Simulation summary

* amorphous In-Ga-Zn oxide (In:Ga:Zn = 2:1:2), O atom (of those within 4 Å) whose 1s level changes most at an O vacancy holding two H (charge 0): r2SCAN ΔSCF (remark: not checked against measurements; a learned potential made the glass; some sites include a lasting rearrangement of the glass) O 1s ⟨ΔE_b⟩ over 7 sites (zero at the mean O binding energy of the film without defects) -0.07 eV, shift in O 1s core-electron binding energy (ΔCEBE) from the O average of the film without defects, minimum of 7 sites -0.78 eV, maximum ΔE_B(O 1s) over 7 sites, referenced to the mean for O in the defect-free film 0.74 eV, 1-standard-deviation spread of the O 1s XPS chemical shift over 7 sites 0.51 eV
* ScF3(100) slab at its fivefold-coordinated site, reaction Sc* + 3 F* + 2 PEt3(g) → Sc vacancy + ScF3(PEt3)2(g) at a top Sc atom (originally bonded to 5 F), simulation cell with a 1.62 nm² cross-section parallel to the surface: rev-vdW-DF2//r2SCAN+rVV10 (remark: not checked against measurements; includes a rearrangement of the surface; the vacancy's form may be peculiar to r2SCAN+rVV10) overall reaction energy per atom removed 2.88 eV
* a-InGaZnO (In:Ga:Zn = 1:1:4), O atom (bonded to 1 Ga and 2 Zn; 2.89 Å from the defect) at an O vacancy holding one H (charge +1; as H on metal; the missing O was bonded to 1 In, 1 Ga and 2 Zn; nearest metals Ga at 1.8 Å, Zn at 2.0 Å, In at 2.5 Å, Zn at 2.6 Å and Ga at 3.2 Å): HSE06 on r2SCAN geometries (remark: such values missed their lab check; a learned potential made the glass) ¹⁷O NMR quadrupolar coupling parameter C_Q 5.88 MHz
* amorphous In-Ga oxide (In:Ga = 1:2), Ga atom (bonded to 5 O at 1.84 to 2.15 Å), defect-free, quenched sample 6: LAK on r2SCAN geometries (remark: such values missed their lab check; a learned potential made the glass) ⁷¹Ga QCC (C_Q) -30.9 MHz
* gaseous CoBr2, name: cobalt dibromide: G0W0@ωB97X-D3(BJ)//ωB97X-D3(BJ) (remark: not checked against measurements) binding energy of occupied level 7, counted from the highest, with levels of like energy grouped 12.0 eV, binding energy of occupied level 8, counted from the highest, with levels of like energy grouped 12.1 eV, binding energy of occupied level 9, counted from the highest, with levels of like energy grouped 12.6 eV, binding energy of occupied level 10, counted from the highest, with levels of like energy grouped 13.9 eV, binding energy of occupied level 11, counted from the highest, with levels of like energy grouped 14.6 eV, binding energy of occupied level 12, counted from the highest, with levels of like energy grouped 15.1 eV
* InGaZnO4 (P2/m), W on In's site, Ga and Zn ordered in rows, charge +2, spin 1/2, on the In site with 6 O at a mean 2.19 Å, about Ci symmetry, nucleus: O with 1 Ga at 1.97 Å and 3 In at 2.17 to 2.27 Å, 3.95 Å from the atom with the most spin, mean of 2 alike: DD-PBE0 on HSE06 geometries (remark: sensitive to the k-mesh) isotropic hyperfine parameter a for ¹⁷O -6.40 MHz, uniaxial hyperfine constant b of the oxygen-17 nucleus (A∥ = a + 2b) -1.12 MHz, quadrupolar coupling constant χ of oxygen-17 -1.64 MHz, Voronoi spin population of the atom 0.006 electrons
* Fe on Pt's site in free-standing monolayer 1T-PtS2: r2SCAN+rVV10+SOC (remark: such values missed their lab check) ε(0/+) − E_v -0.06 eV, E_c − ε(0/+) 2.08 eV, vacuum-referenced (+1/0) charge transition level -6.66 eV, ε(−/0) − E_v 1.44 eV, E_c − ε(−/0) 0.58 eV, vacuum-referenced (0/-1) charge transition level -5.16 eV
* elementary step Rh(CH2CHCH2)(CO)2* → Rh(CO)2* + CH2CHCH2* over Rh(111) in the presence of 6.0 preadsorbed NH species per nm², 1.01 nm² of surface per periodic cell: rev-vdW-DF2 (remark: this method missed its lab check on clean surfaces' barriers; the barrier may be too high, as the path starts above the reactants' lowest state; the layer rearranges into a higher form than its reference, and a lower one may exist; DFT didn't follow the whole path) apparent activation barrier, referenced to the gas-phase reactant -1.06 eV, change in transition-state energy from the clean surface, with both energies relative to the gas 1.68 eV
* β-Si3N4 (P63/m), O on N's site next to a vacancy of N, on the N site with 3 Si neighbours at a mean 1.73 Å and the N site with 3 Si neighbours at a mean 1.74 Å, net spin 0 μB at charge +2 and 1 μB at charge +1, in a metastable form at charge +1: HISS (remark: one charge is never the lowest (negative U); the pair isn't bound at some charges) configuration-coordinate difference ΔQ between the q = +2 and q = +1 equilibrium geometries 1.91 amu^½ Å, largest single-atom relaxation between charge states +2 and +1 0.18 Å
* orthorhombic titanium monosilicide (Pnma), Ar interstitial migration: r2SCAN+rVV10 on rescaled r2SCAN geometries (remark: not checked against measurements; the small cell strains the interstitial, raising its energy; the small cell strains the saddle, raising its energy; the barrier for three-dimensional diffusion is at rougher settings; one hop wasn't confirmed by a DFT saddle, so a barrier may be higher) migration energy for three-dimensional diffusion excluding zero-point energy 2.08 eV, ZPE-corrected 3D migration barrier (ZPE from r2SCAN) 2.08 eV
* molybdenum interstitial in amorphous ZrO2, net charge 0, mean of the cells: PBEsol on r2SCAN geometries (remark: not checked against measurements; a learned potential made the glass; an electronic state is unsure) migration energy barrier to a distance of 10 Å, referenced to the lowest site 3.23 eV
* a-InZnO (In:Zn = 5:1), In atom (bonded to 6 O; 2.57 Å from the defect) at interstitial H (charge -1; as a hydroxyl; nearest metals Zn at 2.2 Å, In at 2.3 Å, In at 2.6 Å, In at 2.8 Å and In at 3.4 Å): DFT (r2SCAN) (remark: not checked against measurements; a learned potential made the glass; it may ionize in a larger cell; metals trap two of the electrons, and in HSE06 such forms are almost never as stable as charge +1; without the cell's charged background, about 0.2 eV higher per unit of positive charge; with the core hole its sign may differ) In 1s XPS binding energy shift (initial-state approximation) referenced to the mean of all In sites in the defect-free film -0.65 eV, ΔE_B(In 1s, initial state) with respect to the same site in the defect-free cell -0.07 eV
* SiO2(101) surface (α-cristobalite) bearing 4.9 OH/nm² as single silanols, reaction O-Co(C5H5)* + HCOOH → O-Co(O2CH)* + CpH (co-reactant's ligand exchange; following O-H* + CoCp2 → O-Co(C5H5)* + CpH; the grafted Co is bonded to one O and one OH of the surface), cell cross-section 1.63 nm² parallel to the surface: ωB97M-V//r2SCAN+rVV10 (remark: r2SCAN+rVV10 missed its lab check on barriers; a lower path may exist; a spin crossing wasn't calculated; its electronic state is in doubt; the reference surface isn't in its lowest form) activation energy with respect to the adsorbed reactant 0.71 eV, apparent barrier referenced to separated reactants -0.17 eV, overall energy barrier including desorption (largest rise from any state to a later one) 0.71 eV
* a-InGaO (In:Ga = 1:1), O atom (bonded to 1 In and 2 Ga; 3.30 Å from the defect) at an O vacancy with one H 2.5 Å away (charge -1; as H on metal; the missing O was bonded to 3 In; the metals nearest to the vacant site are In at 1.6 Å, In at 1.9 Å, In at 2.2 Å, Ga at 3.2 Å and In at 3.5 Å): HSE06 on r2SCAN geometries (remark: such values missed their lab check; a learned potential made the glass; metals trap two of the electrons, and in HSE06 such forms are almost never as stable as charge +1) ¹⁷O NMR quadrupolar coupling parameter C_Q 6.38 MHz
* reaction SiH3N(CH3)2* → N(CH3)2* + SiH3* on Si-terminated IrSi(011) (axes b < a < c) precovered with 7.6 Si per nm², 1.57 nm² of surface per periodic cell: harmonic transition-state theory on optB88-vdW//rev-vdW-DF2 (remark: the same calculation in rev-vdW-DF2 missed its lab check on clean surfaces' barriers; may be too fast, as any rise to the separated fragments isn't counted) decadic logarithm of the forward rate coefficient in s⁻¹ at 200 °C 8.7, decadic logarithm of the forward rate coefficient in s⁻¹ at 300 °C 9.3, decadic logarithm of the forward rate coefficient in s⁻¹ at 400 °C 9.8, log10 of the fraction of gas-phase collisions with the surface that lead to reaction at 300 °C -0.4
* a shorted capacitor of polar (Pca21) Hf0.5Zr0.5O2 (111) between Rh(111) electrodes, 6 cation planes thick, ordered alloy, fcc Rh strained to fit the film, abrupt single-domain model, polarization counted from cubic fluorite, with 1/2 N added for each outermost cation at its top interface: PBEsol on r2SCAN+rVV10 geometries (remark: not checked against measurements) ΔΦ_Bn (mean of top and bottom interfaces, up minus down polarization) -0.20 eV, excess energy of the P↑ state over the P↓ state -0.24 J/m2